Relaxed structures from a DFT study of Pb on Mg's site in MgZn7Se8 (F-43m)

They can include metastable forms and reference structures, such as a clean host or a free molecule. Learned potentials proposed many of the starting structures, and made any amorphous part.

A periodic cell (Mg3PbSe32Zn28), relaxed in HSE06:
64
Lattice="0 11.4043 0 -11.4043 0 0 0 0 11.4043" pbc="T T T"
Zn -5.712 0 0
Zn -8.507 2.898 0.03
Zn -2.934 2.918 0.015
Mg -5.672 5.736 0.005
Zn 0 5.692 0
Zn -8.489 8.475 0.017
Se -4.288 1.435 1.426
Se -1.428 4.273 1.428
Se -9.971 7.117 1.426
Se -7.13 9.976 1.429
Se -7.108 4.297 1.463
Se -4.228 7.176 1.455
Se -1.497 9.909 1.497
Se -9.749 1.653 1.713
Zn -2.845 5.713 2.845
Zn -5.69 8.558 2.846
Zn -2.852 0.025 2.852
Zn -5.702 2.866 2.863
Zn -0.015 2.918 2.934
Zn -8.539 5.703 2.863
Zn -11.38 8.554 2.852
Zn -8.485 11.388 2.935
Se -1.456 7.176 4.228
Se -4.229 9.95 4.229
Se -1.426 1.435 4.288
Se -7.117 1.483 4.292
Se -9.923 4.289 4.291
Se -4.267 4.294 4.267
Se -7.112 7.138 4.268
Se -9.97 9.979 4.289
Zn -0.001 0 5.712
Zn -8.557 2.849 5.727
Zn -2.863 2.866 5.702
Zn -5.7 5.705 5.7
Mg -0.005 5.736 5.672
Zn -8.54 8.541 5.703
Zn -2.847 8.558 5.69
Mg -5.672 11.399 5.671
Se -9.984 1.422 7.146
Se -4.293 1.483 7.117
Se -7.126 4.281 7.125
Se -1.463 4.298 7.108
Se -9.923 7.116 7.121
Se -4.268 7.138 7.112
Se -7.11 9.942 7.11
Se -1.43 9.976 7.13
Zn -0.03 2.898 8.506
Zn -2.863 5.703 8.539
Zn -5.703 8.541 8.54
Zn -0.017 8.475 8.489
Zn -8.509 11.377 8.508
Zn -2.936 11.388 8.484
Zn -5.727 2.849 8.556
Zn -8.558 5.678 8.558
Se -1.714 1.653 9.749
Se -9.758 9.701 9.758
Se -4.292 4.288 9.923
Se -7.121 7.116 9.923
Se -7.146 1.422 9.984
Se -9.984 4.257 9.984
Se -1.426 7.117 9.971
Se -4.289 9.978 9.97
Pb -11.274 0.142 11.273
Zn -2.851 8.554 11.38

A periodic cell (Mg3PbSe32Zn28, charge +2), relaxed in DD-RSH-CAM:
64
Lattice="0 11.4043 0 -11.4043 0 0 0 0 11.4043" pbc="T T T"
Pb -0.013 11.389 0.011
Zn -2.912 2.912 0.065
Zn -8.489 8.49 0.065
Se -4.285 1.423 1.421
Se -7.15 4.251 1.448
Se -1.423 4.289 1.421
Se -9.978 7.116 1.421
Se -7.112 9.979 1.421
Se -9.893 1.509 1.493
Se -4.256 7.146 1.459
Se -1.523 9.878 1.523
Zn -2.925 0.067 2.924
Zn -5.7 2.862 2.856
Zn -0.068 2.911 2.91
Zn -8.541 5.7 2.855
Zn -2.863 5.694 2.862
Zn -11.332 8.478 2.923
Zn -5.709 8.538 2.861
Zn -8.49 11.336 2.909
Se -7.15 1.457 4.242
Se -9.945 4.25 4.242
Se -1.423 1.423 4.284
Se -4.276 4.273 4.276
Se -7.128 7.124 4.275
Se -1.46 7.146 4.255
Se -4.257 9.94 4.255
Se -9.977 9.98 4.284
Mg -5.701 0.007 5.699
Zn -8.537 2.864 5.694
Zn -2.857 2.862 5.7
Mg -11.394 5.701 5.699
Zn -5.7 5.701 5.699
Zn -8.539 8.545 5.699
Zn -2.862 8.538 5.707
Zn -11.403 11.402 5.7
Se -9.972 1.429 7.103
Se -4.244 1.456 7.149
Se -7.123 4.278 7.121
Se -4.276 7.124 7.127
Se -9.944 7.157 7.149
Se -1.422 9.979 7.111
Se -1.449 4.25 7.15
Se -7.15 9.951 7.15
Zn -8.487 0.076 8.486
Zn -11.323 2.914 8.486
Zn -5.696 2.863 8.536
Zn -8.536 5.706 8.536
Zn -2.856 5.7 8.539
Zn -5.699 8.544 8.539
Zn -0.066 8.489 8.489
Zn -2.91 11.335 8.489
Se -1.494 1.51 9.891
Se -4.245 4.25 9.943
Se -7.15 7.157 9.943
Se -9.892 9.906 9.891
Se -7.105 1.428 9.972
Se -9.971 4.297 9.971
Se -1.422 7.116 9.977
Se -4.284 9.979 9.977
Zn -8.486 2.914 11.323
Zn -2.922 8.478 11.333
Zn -11.403 5.7 11.402
Mg -5.7 5.701 11.393
Zn -5.701 11.402 11.402

A periodic cell (Mg3PbSe32Zn28, charge +1, net moment 1 μB), relaxed in DD-RSH-CAM:
64
Lattice="0 11.4043 0 -11.4043 0 0 0 0 11.4043" pbc="T T T"
Zn -2.9 2.915 0.029
Zn -8.491 8.505 0.029
Pb -0.007 11.397 0.005
Se -4.276 1.437 1.417
Se -7.129 4.277 1.447
Se -1.418 4.292 1.418
Se -9.969 7.13 1.417
Se -7.115 9.988 1.418
Se -4.264 7.142 1.456
Se -9.823 1.582 1.562
Se -1.583 9.822 1.583
Zn -5.695 2.868 2.849
Zn -8.538 5.711 2.849
Zn -2.907 0.048 2.907
Zn -0.029 2.915 2.9
Zn -2.852 5.704 2.852
Zn -11.358 8.498 2.908
Zn -5.702 8.555 2.851
Zn -8.491 11.377 2.9
Se -1.417 1.437 4.276
Se -7.133 1.472 4.256
Se -9.934 4.273 4.256
Se -4.27 4.284 4.27
Se -7.122 7.137 4.269
Se -1.456 7.142 4.264
Se -4.264 9.95 4.264
Se -9.97 9.989 4.276
Zn -11.397 0.009 5.697
Mg -5.694 0.019 5.694
Zn -8.539 2.867 5.698
Zn -2.849 2.868 5.695
Mg -11.387 5.711 5.694
Zn -5.695 5.711 5.695
Zn -8.538 8.557 5.695
Zn -2.852 8.555 5.701
Se -9.97 1.436 7.112
Se -4.257 1.472 7.132
Se -7.119 4.287 7.119
Se -1.448 4.277 7.128
Se -9.934 7.149 7.132
Se -4.27 7.137 7.121
Se -7.129 9.959 7.129
Se -1.418 9.988 7.115
Zn -8.493 0.047 8.493
Zn -11.358 2.914 8.493
Zn -5.699 2.867 8.539
Zn -8.539 5.708 8.539
Zn -2.849 5.711 8.538
Zn -0.029 8.505 8.491
Zn -5.695 8.557 8.538
Zn -2.901 11.377 8.491
Se -1.563 1.582 9.823
Se -9.825 9.844 9.825
Se -4.257 4.273 9.933
Se -7.132 7.149 9.934
Se -7.112 1.437 9.97
Se -9.969 4.295 9.969
Se -1.418 7.13 9.969
Se -4.276 9.989 9.97
Zn -5.698 0.009 11.397
Zn -8.493 2.913 11.358
Zn -11.397 5.709 11.397
Mg -5.695 5.711 11.387
Zn -2.908 8.498 11.358

A periodic cell (Mg3PbSe32Zn28), relaxed in DD-RSH-CAM:
64
Lattice="0 11.4043 0 -11.4043 0 0 0 0 11.4043" pbc="T T T"
Zn -5.713 0 0
Zn -8.504 2.9 0.033
Zn -2.939 2.922 0.016
Mg -5.67 5.739 0.004
Zn 0 5.692 0
Zn -8.486 8.47 0.019
Se -4.29 1.433 1.427
Se -1.428 4.27 1.428
Se -9.973 7.115 1.428
Se -7.133 9.976 1.429
Se -7.099 4.306 1.456
Se -4.233 7.171 1.45
Se -1.482 9.924 1.482
Se -9.75 1.652 1.72
Zn -2.844 5.713 2.844
Zn -5.69 8.559 2.845
Zn -2.85 0.024 2.85
Zn -5.703 2.865 2.863
Zn -0.016 2.922 2.939
Zn -8.54 5.702 2.863
Zn -11.381 8.555 2.85
Zn -8.481 11.386 2.94
Se -1.45 7.171 4.233
Se -4.234 9.955 4.234
Se -1.427 1.433 4.29
Se -7.111 1.477 4.3
Se -9.929 4.295 4.3
Se -4.267 4.293 4.267
Se -7.112 7.138 4.268
Se -9.972 9.977 4.29
Zn 0 0.001 5.713
Zn -8.558 2.848 5.727
Zn -2.863 2.865 5.703
Zn -5.7 5.705 5.7
Mg -0.004 5.739 5.67
Zn -8.54 8.542 5.705
Zn -2.846 8.558 5.69
Mg -5.67 11.399 5.669
Se -4.301 1.478 7.11
Se -7.127 4.28 7.126
Se -1.456 4.306 7.099
Se -9.929 7.107 7.114
Se -4.268 7.138 7.112
Se -7.101 9.949 7.101
Se -1.43 9.976 7.132
Se -9.985 1.421 7.151
Zn -0.033 2.9 8.504
Zn -2.863 5.702 8.54
Zn -5.705 8.542 8.54
Zn -0.019 8.47 8.485
Zn -8.507 11.375 8.506
Zn -2.941 11.386 8.481
Zn -5.727 2.848 8.558
Zn -8.56 5.678 8.56
Se -1.72 1.652 9.749
Se -9.759 9.696 9.759
Se -4.3 4.295 9.928
Se -7.115 7.107 9.929
Se -7.151 1.421 9.985
Se -9.986 4.252 9.986
Se -1.428 7.115 9.973
Se -4.29 9.977 9.972
Pb -11.26 0.156 11.26
Zn -2.85 8.555 11.381

A periodic cell (Mg3PbSe32Zn28), relaxed in HSE06:
64
Lattice="0 11.4043 0 -11.4043 0 0 0 0 11.4043" pbc="T T T"
Zn -8.527 2.878 0.005
Zn -2.934 2.906 0.01
Mg -5.705 5.701 0.003
Zn -8.498 8.472 0.009
Se -4.293 1.431 1.428
Se -1.435 4.272 1.423
Se -9.975 7.114 1.427
Se -7.133 9.971 1.423
Se -7.137 4.269 1.458
Se -4.272 7.133 1.468
Se -9.798 1.608 1.643
Se -1.604 9.804 1.575
Zn -2.901 0.005 2.881
Zn -5.715 2.855 2.856
Zn -0.022 2.891 2.906
Zn -8.552 5.692 2.855
Zn -2.859 5.694 2.856
Zn -11.402 8.507 2.88
Zn -5.712 8.547 2.856
Zn -8.513 11.384 2.906
Se -1.436 1.422 4.276
Se -7.144 1.473 4.271
Se -9.933 4.262 4.27
Se -4.28 4.28 4.271
Se -7.126 7.125 4.271
Se -1.469 7.141 4.26
Se -4.265 9.936 4.261
Se -9.984 9.97 4.276
Mg -5.703 0.009 5.679
Zn -8.567 2.839 5.72
Zn -2.859 2.858 5.697
Mg -11.398 5.702 5.679
Zn -5.71 5.697 5.701
Zn -8.549 8.546 5.697
Zn -2.859 8.546 5.702
Zn -0.011 11.395 5.703
Se -9.99 1.415 7.141
Se -4.29 1.48 7.115
Se -7.132 4.274 7.121
Se -1.465 4.28 7.115
Se -9.926 7.115 7.115
Se -4.277 7.129 7.116
Se -7.125 9.941 7.114
Se -1.432 9.973 7.126
Zn -0.026 2.88 8.51
Zn -2.865 5.692 8.536
Zn -5.714 8.539 8.535
Zn -0.02 8.467 8.486
Zn -8.523 11.379 8.509
Zn -2.94 11.384 8.486
Zn -5.729 2.845 8.554
Zn -8.562 5.675 8.554
Se -1.696 1.634 9.761
Se -9.77 9.71 9.76
Se -4.291 4.28 9.922
Se -7.125 7.113 9.921
Se -7.147 1.415 9.975
Se -9.991 4.258 9.976
Se -1.437 7.109 9.967
Se -4.298 9.968 9.967
Pb -11.382 0.023 11.339
Zn -0.009 5.689 11.403
Zn -2.91 8.496 11.381
Zn -5.716 11.397 11.403

A periodic cell (Mg3PbSe32Zn28), relaxed in DD-RSH-CAM with forces of up to 0.15 eV/Å left:
64
Lattice="0 11.4043 0 -11.4043 0 0 0 0 11.4043" pbc="T T T"
Zn -2.921 2.932 0.023
Mg -5.73 5.671 0.008
Zn -0.001 5.708 0
Zn -8.468 8.48 0.021
Zn -2.91 8.494 0.023
Zn -5.696 11.403 0
Se -4.279 1.432 1.429
Se -7.172 4.232 1.445
Se -1.43 4.293 1.431
Se -9.972 7.126 1.428
Se -7.111 9.973 1.431
Se -9.911 1.492 1.504
Se -4.303 7.101 1.467
Se -1.655 9.751 1.692
Zn -5.717 2.847 2.848
Zn -8.557 5.688 2.847
Zn -2.918 0.02 2.93
Zn -0.026 2.848 2.852
Zn -2.864 5.699 2.866
Zn -11.385 8.487 2.929
Zn -5.705 8.539 2.865
Zn -8.555 11.378 2.853
Se -7.175 1.449 4.231
Se -9.954 4.228 4.23
Se -1.431 1.431 4.294
Se -4.292 4.27 4.27
Se -7.133 7.11 4.269
Se -1.471 7.113 4.295
Se -4.29 9.932 4.295
Se -9.973 9.972 4.293
Mg -5.729 0.016 5.668
Zn -8.558 2.846 5.691
Zn -2.863 2.866 5.704
Mg -11.389 5.671 5.668
Zn -5.705 5.698 5.702
Zn -8.538 8.54 5.703
Zn -2.847 8.556 5.726
Zn -0.001 11.402 5.712
Se -9.974 1.429 7.128
Se -4.302 1.467 7.103
Se -7.134 4.269 7.112
Se -1.463 4.297 7.113
Se -9.936 7.099 7.1
Se -4.277 7.126 7.125
Se -7.104 9.939 7.11
Se -1.418 9.985 7.152
Zn -8.48 0.012 8.492
Zn -2.912 0.023 8.497
Zn -11.392 2.92 8.496
Zn -5.705 2.863 8.542
Zn -8.541 5.697 8.542
Zn -11.379 8.49 8.495
Zn -2.846 5.722 8.557
Zn -5.682 8.556 8.556
Se -1.671 1.693 9.758
Se -9.703 9.728 9.751
Se -4.289 4.294 9.931
Se -7.107 7.111 9.93
Se -7.113 1.429 9.971
Se -9.975 4.29 9.971
Se -1.417 7.148 9.983
Se -4.256 9.986 9.983
Pb -0.106 11.288 11.278
Zn -8.559 2.845 11.382
